With B3LYP-D4/C-PCM, we obtain for the intermediate in the aqueous oxidation of the Si-H bond of Si(OSiH3)2(SiH3)-H (a cluster model of silicon's native oxide) by peracetic acid with HF (3 further explicit waters, etchant at 1 mol/L, its parts already together, multistep oxidation; at this point: adduct) a Si-H distance (bond to the leaving group) of 1.491 Å.